compound  space group  system  method  Cl<sub>2</sub> release energy [eV per molecule]  first-stage gravimetric Cl<sub>2</sub> release capacity [%]
rubidium lithium copper chloride Rb<sub>2</sub>LiCuCl<sub>6</sub>  Fm-3m  -  r2SCAN+rVV10  0.61  7.8
mercury dichloride  Pnma  species: Cl2  rev-vdW-DF2  1.83  13.1